DFT results

formula  space group  case  theory  average B–Si bond length (4 bonds of the defect B, 64-site supercell, single k-point) [Å]
diamond cubic Si  Fd-3m  B on Si's site, charge -1, Td symmetry  HSE06 at r²SCAN's lattice  2.093